DFT results

Cd on In's site in bixbyite In2O3 [Ia-3] (charge +1, spin 1, on the In site with 6 O at a mean 2.19 Å, about C2 symmetry, nucleus: Cd with 6 O at 2.15 to 2.36 Å, part of the defect, 2.34 Å from the atom with the most spin) was studied in r2SCAN on HSE06 geometries (remark: a lower, rearranged state exists; the isotropic part lacks core polarization), where its ¹¹¹Cd isotropic hyperfine coupling constant equals 318 MHz and its anisotropic ¹¹¹Cd hyperfine coupling constant b (A∥ = a + 2b) equals 9.08 MHz.
Within r2SCAN molecular dynamics, one impact of a neutral 25 eV Ne atom on fluorine-terminated silicon (100) in the 2×1 reconstruction (one F at each end of every dimer) (at normal incidence onto a 0 K slab, aimed 0.1 Å from the highest Si, flight line 0.59 Å from F (height 1.5 Å above the top) and 0.10 Å from Si (at the top)) (remark: one trajectory, not a mean) is found to have a maximum depth d_max of Ne below the topmost host atom (negative above it) of -1.51 Å, a minimum over time of the distance from the projectile to the nearest F atom of 1.31 Å, a minimum over time of the distance from the projectile to the nearest Si atom of 1.92 Å, a maximum recoil energy of any Si target atom of 7.52 eV and a maximum recoil energy of any F target atom of 15.07 eV.
Within rev-vdW-DF2//r2SCAN+rVV10, the reaction W(CO)5* → W(CO)4* + CO* (further dissociation; following W(CO)6 → W(CO)5* + CO*; the grafted W is bonded to three Al of the surface) on adsorbate-free Al(111) (1.10 nm² surface cell) (remark: not checked against measurements) is found to have a reaction energy (ΔE_rxn) of 0.56 eV and a reaction energy to the product at the most stable site found of 0.42 eV.
Within r²SCAN, an O atom (bonded to 1 In, 1 Ga and 1 Zn at 1.84 to 2.03 Å) in amorphous In-Ga-Zn-O (In:Ga:Zn = 4:1:1) (defect-free quenched configuration #6) (remark: such values missed their lab check; a learned potential made the glass) is found to have a C_Q(¹⁷O) of 4.26 MHz and an EFG tensor asymmetry of 0.62.
A gallium-for-silicon substitution next to interstitial hydrogen (Ga_Si–H_i) in 4H-silicon carbide (4H, Si(k) site, q = -1, S = 1/2, approx. Cs symmetry) was studied in DD-PBE0 on HSE06 geometries (remark: this charge is never the stable one), where its net unpaired spin on all carbon atoms combined equals 0.35 electrons, its net unpaired spin on all gallium atoms combined equals 0.01 electrons, its net unpaired spin on all hydrogen atoms combined equals 0.47 electrons and its net unpaired spin on all silicon atoms combined equals 0.17 electrons.
Within r2SCAN on r2SCAN+rVV10 geometries, a Si atom (in C4H12NSi; bonded to 2 H and N, and to O of the surface) of the adsorbed product of the step SiH2(NEt2)2 → SiH2(NEt2)* + NEt2* on clean monoclinic HfO2(-111) slab (0.76 nm⁻² coverage) (remark: the product may have lower forms) is found to have a ground-state partial charge on Si from Bader analysis of 2.88 e, a final-state Bader charge of Si, including the core-hole charge of 2.45 e and an adsorbate's uptake of Bader electrons in response to core ionisation (overstates the charge transfer) of 0.29.
ferroelectric orthorhombic (Pca2_1) Hf0.5Zr0.5O2(111) sandwiched between short-circuited Rh(111) electrodes (6 cation planes thick, ordered alloy, fcc Rh strained to fit the film, abrupt single-domain model, polarization counted from cubic fluorite, with 1 O removed for each outermost cation at its top interface, polarized toward the top interface) was studied in r2SCAN+rVV10 (remark: not checked against measurements; includes any change in the interface's reconstruction), where its energy relative to the stoichiometric interface (O2 reference at 0 K, uncorrected) equals 3.98 eV per O removed.
Within r²SCAN, cation-codoped polar orthorhombic Hf0.5Zr0.5O2 containing La (6.25% of cation sites) and W (3.12% of cation sites) (stress-free, one SQS (Zr15Hf14La2WO64), homogeneous switching, polar layers become spacers and spacers become polar) (remark: not checked against measurements) is found to have a polarization reversal barrier of 34.4 meV per formula unit, an energy difference between the reversed and initial states at fixed dopant positions of 3.2 meV per formula unit and a ferroelectric polarization Ps along c, half of the total reversal 2P_s of 49.0 μC/cm².
The etch reaction CaF2(s) + PMe3(g) → CaF2(PMe3)(g) of CaF2 (bulk) [Fm-3m] was studied in RPBE//r2SCAN+rVV10 (remark: only r2SCAN+rVV10 has a lab check's verdict), where its overall reaction energy per atom removed equals 2.57 eV.
the loss of one H atom from adsorbed CH3OH to the Ru(0001) surface, leaving CH3O* and H*, at a CO precoverage of 5.9 per nm² (surface cell area 1.02 nm²) was studied in harmonic transition-state theory on RPBE//rev-vdW-DF2 (remark: any barrier to entering the layer is left out), where its log10 of the reactive sticking coefficient at 300 °C, neglecting site blocking by the layer equals -11.6.
The band of the Si-O stretch of O bonded to Hf and Si (the lower in wavenumber of 2 such; one mode per cell) at the reacting site after the step (O)2Hf(NEtMe)2* + H2O → (O)2Hf(NEtMe)(OH)* + HNEtMe (earlier: Hf(NEtMe)4 binds at O-H and loses NEtMe as HNEtMe, then the grafted group loses NEtMe as HNEtMe to another O-H) on a-SiO2 (4.1 OH/nm²) (cell area 1.5 nm²) was studied in r2SCAN+rVV10 (remark: such values missed their lab check in r2SCAN+rVV10; one small patch, and a learned potential made the glass; the product may have lower forms), where its harmonic frequency equals 989 cm⁻¹ and its harmonic freq. (deuterated, H → D) equals 987 cm⁻¹.
The ligand transfer F* + SiCl4 → Cl* + SiFCl3, which hands Cl to the added Ga atom (originally bonded to 6 F) on GaF3(01-12) carrying one additional GaF3 formula unit (2.01 nm² surface cell) was studied in transition-state theory on rev-vdW-DF2//r2SCAN+rVV10 (remark: r2SCAN+rVV10 missed its lab check on barriers; the barrier may be largely the molecule's release from another site), where its log10 of the rate per vacant site in s⁻¹ for barrier crossing from the gas phase, 1 Torr and 150 °C equals -1.6, its log10 of the rate per vacant site in s⁻¹ for barrier crossing from the gas phase, 1 Torr and 250 °C equals -1.1, its log10 of the rate per vacant site in s⁻¹ for barrier crossing from the gas phase, 1 Torr and 350 °C equals -0.7, its log10(k/s⁻¹) from the adsorbed state at 150 °C equals 4.5, its log10(k/s⁻¹) from the adsorbed state at 250 °C equals 6.1 and its log10(k/s⁻¹) from the adsorbed state at 350 °C equals 7.1.